Task: estimate the DFT (r2SCAN) result for Sc2Hf5O13 (space group P1, No. 1).
Answer: cell volume per atom 11.3 Å³/atom

Q: What does r2SCAN+U+rVV10 give for FeWCl6 (space group R3, No. 146)?
A: The magnetic moment is 0.00 Bohr magnetons per atom.

Q: What does DFT-PBE give for quartz-type GeO2?
A: The magnetic moment is 0.00 Bohr magnetons per atom.

Task: estimate the hybrid DFT (HSE06) result for tetragonal AgI (space group P4/nmm, No. 129).
Answer: computed band gap 2.43 eV
Experimentally, AgI (wurtzite, P63mc) has a band gap of 2.8 eV (300 K).

Q: What does r2SCAN+rVV10 give for Ni6Se5F (space group Cmm2, No. 35)?
A: The cell volume per atom is 17.2 Å³/atom.

Q: What does r2SCAN+rVV10 give for 3R-TaS2?
A: The theoretical density is 6.90 g/cm^3 and the DOS(EF) is 0.59 per eV per atom.
Measurements on TaS2 (phase not stated) find a density of 6.86 g/cm³.

Q: What does r2SCAN+rVV10 give for Li3LuI6 (space group P-31m, No. 162)?
A: The enthalpy of formation is -1.43 eV atom⁻¹.

Q: What does PBE+D3 give for Ag2CO3 (space group P3, No. 143)?
A: The computed Eg^dir is 0.38 eV.

Task: estimate the DFT (r2SCAN) result for Li2Mo3Se4 (space group R-3, No. 148).
Answer: theoretical density 6.03 g/cm^3 and cohesive energy Ec 4.23 eV atom⁻¹

Task: estimate the DFT-PBE result for WFeP (space group P-62m).
Answer: cell volume per atom 12.3 Å³/atom

Q: What does r2SCAN+rVV10 give for TlHgCl3 (space group Pnma, No. 62)?
A: The enthalpy of formation is -1.02 eV atom⁻¹.

Q: What does r2SCAN+rVV10 give for V2Te2O7F2 (space group P-1, No. 2)?
A: The site magnetic moment (max.) is 0.69 μB, the volume magnetization μ0M is 0.00 T and the energy by which FM order is favored over the best competing order is -1 meV per magnetic atom.

Task: estimate the DFT (r2SCAN) result for Rb2LiIrF6 (space group Fm-3m, No. 225).
Answer: magnetic moment 0.00 Bohr magnetons per atom

Q: What does G0W0 with the Bethe-Salpeter equation (from r2SCAN) give for MgP2H4 (space group P-4m2) (remark: estimated for the indirect exciton, with the direct one at 4.35 eV)?
A: The computed optical energy gap from BSE on top of G0W0 is 4.16 eV.

Task: estimate the hybrid DFT (HSE06) result for RhTe6Br3 (space group R-3c, No. 167).
Answer: computed band gap 1.71 eV

Q: What does PBEsol+DMFT at 1200 K, paramagnetic give for tetragonal spinel MnV2O4 (space group I41/amd, No. 141) (double counting: following, kelvin: 1200)?
A: The gap in the paramagnetic DMFT spectral function is 0.6 eV, the maximum persistent local magnetic moment along one axis in the paramagnetic state (DMFT) is 4.8 μB and the largest equal-time local moment along one axis in DMFT is 4.83 μB.

Task: estimate the DFT-PBE result for EuIrAl4Si2 (space group P4/mmm, No. 123).
Answer: modulus of rigidity 50 GPa and elastic modulus 128 GPa

Task: estimate the DFT-PBEsol result for Ti2Ta3Si3 (space group P63/mcm, No. 193) (compare: mixture).
Answer: V0 (PBEsol) 15.13 Å³/atom, E_f (PBEsol) -0.702 eV atom⁻¹ and maximum atomic moment m_max at the PBEsol level 0.00 μB

Task: estimate the DFT-PBE result for Mo5Si2P (space group Fmmm, No. 69).
Answer: computed band gap 0.00 eV

Task: estimate the HSE06+D3 result for Ag3SI (space group R3).
Answer: computed Eg^dir 2.03 eV, theoretical density 7.18 g/cm^3 and E_compound − E_competing phases 21 meV atom⁻¹
In experiments on Ag3SI (α, Im-3m), the optical gap is 1.47 eV (298 K, quenched, photoacoustic spectroscopy). In experiments on Ag3SI (β, Pm-3m), the density is 6.86 g/cm³ (single crystal, measured density).

Task: estimate the hybrid DFT (HSE06) result for Rb6AuO2I (space group Fm-3m, No. 225).
Answer: computed Eg^dir 1.86 eV

Task: estimate the hybrid DFT (HSE06) result for TlAuTe (space group P63/mmc).
Answer: computed band gap 0.00 eV

Task: estimate the DFT (r2SCAN) result for NaZnPO4 (space group P21/c).
Answer: enthalpy of formation -2.23 eV atom⁻¹

Task: estimate the PBE+U result for LiAlV4O6 (space group C2/m, No. 12).
Answer: enthalpy of formation -2.35 eV atom⁻¹

Q: What does DFT-PBE give for Sc2BeSi2 (space group P4/mbm)?
A: The modulus of rigidity is 73 GPa and the elastic modulus is 176 GPa.

Task: estimate the DFT (r2SCAN) result for Li2AgBiO4 (space group C2/m).
Answer: computed Eg^dir 1.16 eV

Task: estimate the DFT (r2SCAN) result for MnNi6In (space group P-6m2, No. 187).
Answer: theoretical density 9.03 g/cm^3, E_compound − E_competing phases 81 meV atom⁻¹, cohesive energy Ec 4.27 eV atom⁻¹ and DOS(EF) 0.76 per eV per atom

Task: estimate the r2SCAN+D4 result for AlSi2O5(OH) (space group P1, No. 1).
Answer: enthalpy of formation -2.79 eV atom⁻¹
When Al2Si4O10(OH)2 (pyrophyllite, P-1) is measured, the formation enthalpy is -5628.8 kJ/mol (298.15 K).

Q: What does r2SCAN+rVV10 give for NiAs-type BaO (space group P63/mmc)?
A: The theoretical density is 6.30 g/cm^3 and the cohesive energy Ec is 5.36 eV atom⁻¹.
In experiments on BaO (rock salt, Fm-3m), the density is 5.992 g/cm³ (298 K, X-ray density) and the cohesive energy is 235 kcal/mol.

Q: What does DFT-PBE give for Zr2Ni2GaSb (space group P-4m2, No. 115)?
A: The theoretical density is 7.41 g/cm^3, the E_compound − E_competing phases is -47 meV atom⁻¹, the cohesive energy Ec is 5.24 eV atom⁻¹ and the DOS(EF) is 0.02 per eV per atom.

Q: What does DFT (r2SCAN) give for KRh2Zn2B (space group P4/mmm)?
A: The bulk modulus B0 is 77 GPa.

Task: estimate the hybrid DFT (HSE06) result for Sr3Ni2O6 (space group R-3c).
Answer: cell volume per atom 12.7 Å³/atom